Simulation summary

Compound, Space group, System, experimental value, Method, Remark, Result
C14H12N4, #2, -, -, r2SCAN+rVV10, -, C 2p electron count per atom (filled states) 2.8; band center ε_2p − E_VBM of occupied C states -5.51 eV; H 1s electron count per atom (filled states) 0.7; band center ε_1s − E_VBM of occupied H states -6.59 eV; N 2p electron count per atom (filled states) 3.7; band center ε_2p − E_VBM of occupied N states -4.49 eV
LaGaAl, P-6m2, -, -, r²SCAN, -, bulk modulus 69 GPa
MgIr, C2/m, -, -, r²SCAN, -, bulk modulus 141 GPa
BaLi2SiSe4, #121, -, band gap 2.47 eV (tetragonal), HSE06, -, calculated Eg 2.8 eV
RhCr3B3, #63, -, -, r²SCAN, -, maximum local spin magnetic moment μ_spin within a sphere 2.03 μ_B
Ti8CN7, #225, -, -, r²SCAN, -, σ_abs/V for a small spherical nanoparticle in water at λ = 400–700 nm 37 μm²/μm³; σ_abs/V for a small spherical nanoparticle in water at λ = 700–1350 nm 2.3 μm²/μm³
C8H20Cl4N2Pb, #14, -, -, r2SCAN+rVV10, -, CB effective mass mn* within the layers 0.42 m_0; DOS effective mass md* of the conduction band 1.2 m_0; CB effective density of states at 300 K 3.3e+19 cm⁻³; energy distance from the lowest conduction band to the next 0.17 eV; hole mass 0.70 m_0; intralayer hole effective mass 0.47 m_0
CaYPd2, P4/mmm, -, -, r²SCAN, -, average net Bader charge per Ca atom 1.33 e; average net Bader charge per Y atom 1.64 e; average net Bader charge per Pd atom -1.48 e
AuNb2C, #160, -, -, r²SCAN, "metallic, and in good metals electrons carry most of the heat", Wiedemann–Franz estimate of κe at T = 300 K 19 W/m·K; Pugh's ductility index (B/G) 3.01; longitudinal sound velocity 5.15 km s⁻¹; transverse sound velocity 2.47 km s⁻¹; average speed of sound 2.78 km s⁻¹; θD 336 K; lower limit of lattice thermal conductivity 0.92 W/m·K
Nb2EuO6, #62, 151Eu Mössbauer effect, -, r²SCAN, -, Eu IS vs. EuF3 -9.6 mm/s; Mössbauer quadrupole coupling of europium 15.75 mm/s; Eu-site Vzz 12.5 ×10²¹ V/m²; η of the EFG at Eu 0.04
SnGa3In, #2, -, -, r²SCAN, -, shortest Ga–Ga bond length 2.68 angstrom; closest Ga–Sn contact distance 2.88 angstrom; closest In–Ga contact distance 2.92 angstrom
Au4Ir3RhLa8, #166, -, -, r²SCAN, -, closest La–Ir contact distance 2.90 angstrom; closest La–Rh contact distance 2.91 angstrom; closest La–Au contact distance 3.17 angstrom
Ir4MgB3, #47, -, -, r²SCAN, -, ⟨V_Bader⟩(Mg) 5.3 Å³; ⟨V_Bader⟩(Ir) 17.6 Å³; ⟨V_Bader⟩(B) 6.2 Å³
Ga5CoSc6, #65, -, -, r²SCAN, -, ⟨V_Bader⟩(Sc) 11.9 Å³; ⟨V_Bader⟩(Co) 21.8 Å³; ⟨V_Bader⟩(Ga) 25.1 Å³
NiSr2AsN, #123, -, -, r²SCAN, -, real dielectric function ε1(633 nm) 2.6; absorptive part ε2 of the complex permittivity for 633 nm light 2.4
MgCeSr2S5, #36, -, -, r²SCAN, -, splitting of the top two valence bands 0.03 eV